Simulation summary

formula; space group; system; theory; ρ × λ parallel to the c axis [10⁻¹⁶ Ω m²]
AuTa₂; I4/mcm; lattice parameters set to Zr₂Au values; r2SCAN; 9.942
AgTaZn; P4/nmm; -; r2SCAN; 21.99
B₂Ir₃Lu; P6/mmm; -; r2SCAN; 9.075
AgAl₂Au₂Sr; P3̄m1; -; r2SCAN; 122.9
La2RuCuC; P4/mmm; -; r2SCAN; 10.99
Mo4WRu; P4/mmm; on the lattice of Ta4WRu; r2SCAN; 17.14
SbTeZn₂; P6̄m2; -; r2SCAN; 35.89
PdPtSn₄; P4/mmm; -; PBEsol; 12.76
Ca3Cd2; P-3m1; on the lattice of Ca3Ag2; PBEsol; 25.60
Ca2PdN2; I4/mmm; -; r2SCAN; 11.94
Al₂Ti₃W; P4/mmm; -; r2SCAN; 43.02
Au₃BaSi; I4mm; -; r2SCAN; 17.30